Computed values

## RuPtGeSi in P2_1, monoclinic, neutral Ru vacancy defect (VRu), relative to the pure elements, supercell of 32 atoms
PET-MAD-S 1.6 (machine-learned potential) results
defect formation energy: 1.23 eV